orthorhombic BeHgGe2As4 (space group Ama2)
functional: PET-OMAD-S (machine-learned potential)
formation energy: -0.04 eV/atom

tetragonal manganese rhodium gold antimonide (Mn2RhAuSb2) (space group P-4m2)
functional: hybrid DFT (HSE06)
net magnetic moment: 1.44 μB/atom